Calculated properties

Calculations on CuAgZnZrSe4 in C2 with DFT (PBEsol) yield a strong-absorption edge at α = 10 × 10⁴ cm⁻¹ of 1.806 eV, a R at 589 nm of 40.72 %, a refractive index at a wavelength of 589 nm of 4.087, an optical extinction coefficient at a wavelength of 589 nm of 1.304, a refractive index at a wavelength of 193 nm of 1.926 and an optical extinction coefficient at a wavelength of 193 nm of 1.495.